Calculated properties

## nickel selenate (NiSeO4) (Cmcm, orthorhombic), (011) surface plane
r²SCAN+U results
surface formation energy: 0.63 J m⁻²

## Zr4Zn2O(20-3) (C2/m, monoclinic)
PBEsol results
surface formation energy: 1.79 J m⁻²

## Rb3AuSn4(120) (Pmmn, orthorhombic)
r²SCAN+rVV10 results
surface formation energy: 0.33 J m⁻²

## Ag2SO3 (P21/c), (001) surface
r2SCAN results
surface formation energy: 0.37 J m⁻²

## ZnTaO3(11-22) (P-31m, trigonal)
r2SCAN results
surface formation energy: 0.72 J m⁻²

## CuNpTe2(011) (P21/c, monoclinic)
r2SCAN results
surface formation energy: 0.34 J m⁻²

## Ca5CuSi3 (P63/mcm), (0001) surface
r2SCAN results
surface formation energy: 0.40 J m⁻²

## LaInO(101) (P4/nmm, tetragonal)
r²SCAN+rVV10 results
surface formation energy: 0.74 J m⁻²

## TiB (Pnma), (112) surface
r2SCAN results
surface formation energy: 3.31 J m⁻²

## LuCo3Be2(21-32) (P6/mmm, hexagonal)
PBEsol results
surface formation energy: 2.58 J m⁻²

## Fe4Ni5Zn (Pmmm), (110) surface
r2SCAN results
surface formation energy: 2.11 J m⁻²

## ordered Hf0.75Zr2.25O(01-12) (R32, rhombohedral)
r2SCAN results
surface formation energy: 2.08 J m⁻²

## magnesium tetraboride (MgB4) (Pnma, orthorhombic), (210) surface plane
LDA results
surface formation energy: 2.06 J m⁻²

## BaY2NiO5 (Immm), (110) surface
r²SCAN+U results
surface formation energy: 1.13 J m⁻²

## SrY2O4 (Pnma), (302) surface
r2SCAN results
surface formation energy: 1.20 J m⁻²

## Ba3Pt2Zn2As4(01-12) (P-3m1, trigonal)
r2SCAN results
surface formation energy: 0.59 J m⁻²

## Ag3NSeO3 (R3c), (10-14) surface
r²SCAN+rVV10 results
remark: may be polar
surface formation energy: 0.78 J m⁻²

## TiV2GaC2(10-11) (P63/mmc, hexagonal)
r2SCAN results
surface formation energy: 2.32 J m⁻²

## ScZr2Ga2(221) (P4/mbm, tetragonal)
r2SCAN results
surface formation energy: 1.83 J m⁻²

## In3Se4(112) (I-42m, tetragonal)
r²SCAN+rVV10 results
surface formation energy: 0.24 J m⁻²

## molybdenum trichloride (MoCl3) (P63/mcm, hexagonal), (21-30) surface plane
r²SCAN+U+rVV10 results
surface formation energy: 0.12 J m⁻²

## Sc2SBr2 (P3m1), (10-10) surface
r²SCAN+rVV10 results
remark: perhaps lowered by a distortion
surface formation energy: 0.18 J m⁻²

## BeCdGe2As4 (I-42m), (102) surface
r²SCAN+rVV10 results
surface formation energy: 0.78 J m⁻²

## K3TbCl6 (P21/c), (11-1) surface
r2SCAN results
surface formation energy: 0.22 J m⁻²